Simulation summary

Formula  Symmetry  Functional  Formation energy [eV/atom]
Rb2Li4Br5Cl  C2  PET-OMAD-S+D3(BJ) (machine-learned potential)  -1.88
intermetallic Co₃PdNi₄  R3m, No. 160  SevenNet-l3i5 (machine-learned potential)  0.03